Calculated properties

r²SCAN-D4/SMD//B3LYP-D4 with no outer waters run on reaction [Zr(OH)₄(H₂O)₂] + HF ⇌ [ZrF(OH)₃(H₂O)₂] + H₂O in aqueous solution (remark: not checked against measurements, and ωB97M-V/SMD's mean absolute error on binding constants is 8.1 log units) finished: log10 of the equilibrium constant at 25 °C = 12.1